DFT results

diamond cubic elemental silicon (space group Fd3̄m), N interstitial defect, charge 0, spin 1/2, about Cs symmetry, nucleus: Si with 1 N at 1.73 Å and 3 Si at 2.29 to 2.65 Å, with the most spin by DFT-HSE06 (remark: the isotropic part lacks core polarization) => principal ²⁹Si hyperfine value (smallest in size) -122 MHz, principal ²⁹Si hyperfine value (middle in size) -122 MHz, principal ²⁹Si hyperfine value (largest in size) -269 MHz